At the r2SCAN level, substitutional Zr on Cu sites at the (101)[010] symmetric tilt grain boundary of θ-phase CuAl2 (Cu substitutional site, 1.2 Å off the boundary plane, 1 solute/0.92 nm²) (remark: not checked against measurements; a lower structure of the clean boundary exists; may depend strongly on the coverage; it has split into two defects; the solute relaxes over 1 Å off that site) shows a segregation energy from a substitutional site in bulk CuAl2 (negative if bound) of -1.36 eV.